{"formula": "Y3ScO6", "sg": "R3", "xc": "PET-OMAD-S (machine-learned potential)", "volume [Å^3/atom]": 14}